Crystal; Symmetry; Case; Functional; Remark; Result
BH adsorbed on Ru(10-11); -; supercell area of 0.93 nm²; rev-vdW-DF2; -; "average formation energy per adsorbate with respect to BH3 and H2 gases, 1.1 adsorbates/nm² -2.44 eV; average formation energy per adsorbate with respect to BH3 and H2 gases, 4.3 adsorbates/nm² -2.36 eV; average formation energy per adsorbate with respect to BH3 and H2 gases, 7.6 adsorbates/nm² -2.23 eV; average formation energy per adsorbate with respect to BH3 and H2 gases, 9.7 adsorbates/nm² -2.14 eV; average formation energy per adsorbate with respect to BH3 and H2 gases, 11.9 adsorbates/nm² -2.09 eV; average formation energy per adsorbate with respect to BH3 and H2 gases, 15.1 adsorbates/nm² -2.03 eV"
Cl adsorbed on clean Pt(110), coverage 1.1 nm⁻²; -; reaction Cl(g) → Cl(surface), 0.87 nm² supercell; RPBE//r2SCAN+rVV10; "r2SCAN+rVV10 missed its lab check; its electronic state is in doubt; r2SCAN+rVV10's magnetism here may be an artefact"; ΔEr averaged over coverage from 0 to this value -2.89 eV
gas-phase ion-pair formation e⁻ + SiMe(NHMe) → SiMe⁻ + NHMe⁺ (rearranged) + e⁻; -; -; PBE0-D3(BJ)//ωB97X-D3(BJ); not checked against measurements; thermochemical threshold at 0 K 9.35 eV
gaseous InMe2(SiH3); -; name: dimethyl(silyl)indium; ωB97M-V//ωB97X-D3(BJ); -; "Si 3p character of the orbital vacated on vertical ionization 40 %; C 2p character of the orbital vacated on vertical ionization 24 %; In 5p character of the orbital vacated on vertical ionization 15 %; H 1s character of the orbital vacated on vertical ionization 10 %; ionized-orbital character not attributable to occupied free-atom shells (vertical ionization) 4 %; r_rms of the orbital vacated on vertical ionisation 2.2 Å"
inward diffusion of F at the stepped Mo(321) surface; -; 1.8 F atoms/nm², from its most stable site on the surface to that up to 2.15 Å deep; BEEF-vdW + harmonic transition-state theory on rescaled rev-vdW-DF2 geometries and vibrations; not checked against measurements; "log10 k (k in s⁻¹) at 200 °C -49.9; log10 k (k in s⁻¹) at 300 °C -39.1; log10 k (k in s⁻¹) at 400 °C -31.4"
α-cristobalite SiO2(101) surface with 4.9 single silanol groups per nm²; -; "C atom (in C12H34N4Zr; bonded to 3 H and N; C-N 1.46 Å; one of 3 alike) of reacted Zr(NEtMe)4 (turned into C12H34N4Zr (with H2 from the slab, on O)), at a coverage of 0.61/nm²"; r2SCAN ΔSCF on r2SCAN+rVV10 geometries; "not checked against measurements; other products may be lower"; "C 1s binding energy shift relative to C bonded to 3 H and N in gas-phase TEMAZ 0.35 eV; initial-state part of the C 1s shift (relative to C bonded to 3 H and N in gaseous Zr(NEtMe)4) 0.99 eV; final-state (screening) part of the C 1s shift (relative to C bonded to 3 H and N in gaseous Zr(NEtMe)4) -0.64 eV"
an isolated pair of neutral Ca and Fe atoms; -; lowest electronic state found, head-on collision, by centre-of-mass energy; scalar-relativistic PBE0; not checked against measurements; "classical turning point at 1 eV 2.011 Å; classical turning point at 3 eV 1.631 Å; classical turning point at 10 eV 1.370 Å; classical turning point at 30 eV 1.144 Å; classical turning point at 100 eV 0.894 Å; classical turning point at 300 eV 0.692 Å"
SiCl4 adsorbed on hydroxylated monoclinic HfO2(-111), with 2.3 terminal OH and 2.3 bridging OH per nm²; -; coverage 0.76 per nm², intact; HSE06-D3//r2SCAN+rVV10; "not checked against measurements; at best metastable, as a reacted form is lower in r2SCAN+rVV10"; E_slab+ads − E_slab − E_ads,free -1.50 eV
amorphous InGaZnO4 with 6.9×10¹⁴ OH/cm²; -; reaction MoO2Cl2 → MoO2Cl* + Cl*, surface cell area 1.16 nm²; r2SCAN+rVV10; "not checked against measurements; one patch of a glass that a learned potential made; the slab has a lower form"; ΔEr for forming the adsorbed products from the non-interacting reactants -2.18 eV
gaseous AsO2I⁺; -; doublet, cation of: iododioxoarsenic; ωB97X-D3(BJ); -; "Hirshfeld partial charge on arsenic 0.75 e; lowest O Hirshfeld atomic charge -0.20 e; most positive Hirshfeld charge on a single O atom 0.00 e; Hirshfeld partial charge on iodine 0.45 e; Hirshfeld atomic spin population of arsenic 0.03; lowest Hirshfeld spin population among the oxygen atoms 0.01"
transition state of the gas-phase oxygen transfer Rh(acac)(CO) + N2O → RhO(acac)(CO) + N2; -; "triplet path; acac: acetylacetonate"; ωB97X-D3(BJ); -; "r(N–O) for the bond being broken 1.32 Å; Mayer bond order of the breaking N–O bond 1.11; incipient Rh–O bond distance 2.15 Å; Mayer bond order (MBO) of the Rh–O bond being formed 0.54"
Cu; Fm-3m; free-standing (100) slab, 0.54 nm thick,, decomposed using atomic-sphere projections, conduction along [011] at 300 K, film of 3 atomic planes; r²SCAN; -; "layer-resolved ballistic conductance fraction (layer 1 from the top) 33.0 %; layer-resolved ballistic conductance fraction (layer 2 from the top) 33.9 %"
interstitial O in amorphous Ga-Zn oxide (Ga:Zn = 5:1); -; charge -1, with O bonded to Ga at 1.79 Å, Ga at 1.84 Å; r²SCAN; a learned potential made the glass; atoms-in-molecules (AIM) charge on that oxygen atom -1.03 e
germanium–rhenium neutral-atom pair in isolation; -; zero of energy at infinitely separated atoms, lowest electronic state obtained; scalar-relativistic MP2; not checked against measurements; pair interaction energy at an interatomic distance of 0.9 Å 287.0 eV
a free-standing (001) film of 2 cation layers cut from polar orthorhombic (Pca21) Hf0.5Zr0.5O2; -; polar axis c, Hf and Zr in alternate planes, with 1 × (F⁻ added on the positive face and O replaced by F on the negative face) per 26 Å² cell; r2SCAN+rVV10; "not checked against measurements; it may have no barrier to the lower form; only metastable"; cation interlayer relaxation Δd_1,2 vs. bulk (counted from the P+ surface) -9.4 %
gas-phase reaction MoO2Cl2(NH3) → MoO2Cl2 + NH3; -; -; ωB97M-V//PBE0-D3(BJ); this method missed its lab check; "bond dissociation enthalpy, ΔH_298 66.0 kJ/mol; ΔGr at 298 K and 1 bar 24 kJ/mol; ΔGr at 500 K and 1 bar -5 kJ/mol; ΔGr at 700 K and 1 bar -34 kJ/mol"